Calculated properties

Calculations on an additional Cl atom in a-TiN (averaged over cells) with r2SCAN (remark: not checked against measurements; the glass itself settled at a site, which makes this unsure; a most stable site has a host atom moved to another place, and a lower one may have been missed; one hop may have a higher saddle; an unconverged hop may be higher; a site's energy may be too low, if the glass itself settled; the chain of hops may not join up in DFT; a learned potential made the glass) yield a zero-point correction to the activation energy of diffusion of 0.00 eV. With r2SCAN, we obtain for an extra Cl atom in amorphous W2C (mean over cells) (remark: not checked against measurements; the glass itself settled at a saddle, which makes this unsure; a most stable site has a host atom moved to another place, and a lower one may have been missed; a site's energy may be too low, if the glass itself settled; a learned potential made the glass) a zero-point correction to the activation energy of diffusion of -0.01 eV. Calculations on an additional He atom in a-Ta₃₆Si₁₄N₅₀ (averaged over cells) with r2SCAN (remark: not checked against measurements; a cell of the glass isn't fully settled; the settled glass's own saddles weren't calculated, which makes the barrier unsure; the glass itself settled at a site, which makes this unsure; a most stable site has a host atom moved to another place, and a lower one may have been missed; a learned potential made the glass) yield a zero-point correction to the activation energy of diffusion of 0.03 eV. With r2SCAN, we obtain for an additional He atom in a-Ti₃₅Al₁₅N₅₀ (averaged over cells) (remark: not checked against measurements; the glass itself settled at a site, which makes this unsure; leaves out a cell with no converged saddle; a learned potential made the glass) a zero-point correction to the activation energy of diffusion of 0.02 eV.